zinc-blende BN, complex formed by carbon substituting for nitrogen and beryllium substituting for boron (C(N)–Be(B)), charge 0, C3v symmetry, atom: the defect's C, with 3 B and 1 Be as neighbours by PBEsol at r2SCAN's lattice -> highest single-atom vibrational wavenumber with all other atoms frozen 958 cm-1
alpha-quartz SiO2 (space group P3_221, no. 154), complex formed by hydrogen at an interstitial site and carbon substituting for oxygen (H(i)–C(O)), charge 0, C1 symmetry, atom: the defect's H, with 1 C as neighbours by r²SCAN -> highest single-atom vibrational wavenumber with all other atoms frozen 3067 cm-1, Einstein wavenumber along the intermediate principal axis (all other atoms fixed) 968 cm-1, single-atom vibrational frequency in the softest direction with all other atoms frozen 443 cm-1
Si-I, complex formed by nitrogen at an interstitial site and carbon at an interstitial site (N(i)–C(i)), charge 0, Cs symmetry, atom: the defect's C, with 3 Si as neighbours by r²SCAN -> highest single-atom vibrational wavenumber with all other atoms frozen 1008 cm-1, Einstein wavenumber along the intermediate principal axis (all other atoms fixed) 637 cm-1, single-atom vibrational frequency in the softest direction with all other atoms frozen 316 cm-1
baddeleyite-type HfO2, complex formed by nitrogen at an interstitial site and fluorine substituting for oxygen (N(i)–F(O)), charge 0, at a 3-fold site of O, C1 symmetry, atom: the defect's F, with 3 Hf and 6 O as neighbours by r²SCAN -> highest single-atom vibrational wavenumber with all other atoms frozen 477 cm-1, Einstein wavenumber along the intermediate principal axis (all other atoms fixed) 399 cm-1, single-atom vibrational frequency in the softest direction with all other atoms frozen 282 cm-1